Computed values

| compound | functional | remark | adsorption energy (negative if bound) [eV] |
|---|---|---|---|
| Co(0001) with adsorbed CH4 | r2SCAN+rVV10//rev-vdW-DF2 | the same calculation in rev-vdW-DF2 missed its lab check | -0.16 |